Calculated properties

DFT-r2SCAN gives Sr3Ga3Ge2NbO14 (P321) a vibrational free energy at 50 K of 67 meV/atom, a vibrational free energy at 100 K of 65 meV/atom, a vibrational free energy at 200 K of 54 meV/atom, a vibrational free energy at 298 K of 36 meV/atom, a vibrational free energy at 600 K of -55 meV/atom and a vibrational free energy at 1000 K of -230 meV/atom.
HSE06+SOC gives electrons in orthorhombic SnLi4S4 a S (600 K, doping 1e+18 cm⁻³) of -678 μV K⁻¹, a S (600 K, doping 1e+19 cm⁻³) of -480 μV K⁻¹, a S (600 K, doping 1e+20 cm⁻³) of -284 μV K⁻¹ and a S (600 K, doping 1e+21 cm⁻³) of -93 μV K⁻¹.
HSE06+SOC predicts that holes in CsCl-type LiAg (Pm-3m) has a S (300 K, doping 1e+18 cm⁻³) of -2 μV K⁻¹, a S (300 K, doping 1e+19 cm⁻³) of -2 μV K⁻¹, a S (300 K, doping 1e+20 cm⁻³) of -2 μV K⁻¹ and a S (300 K, doping 1e+21 cm⁻³) of -3 μV K⁻¹.
DFT-HSE06 gives holes in tetragonal TbSF (#129) a S (600 K, doping 1e+18 cm⁻³) of 649 μV K⁻¹, a S (600 K, doping 1e+19 cm⁻³) of 451 μV K⁻¹, a S (600 K, doping 1e+20 cm⁻³) of 255 μV K⁻¹ and a S (600 K, doping 1e+21 cm⁻³) of 86 μV K⁻¹.